## InGaZnO4 in a low-density amorphous state at 4.75 g/cm³, O atom (bonded to 2 Ga and 1 Zn; 3.84 Å from the defect) at an O vacancy holding one H (charge +1; as H on metal; the missing O was bonded to 1 In, 1 Ga and 1 Zn; nearest metals Zn at 1.8 Å, Ga at 2.2 Å, In at 2.2 Å, Ga at 3.2 Å and Zn at 3.7 Å)
LAK on r2SCAN geometries results
remark: such values missed their lab check; a learned potential made the glass
C_Q(¹⁷O): 4.76 MHz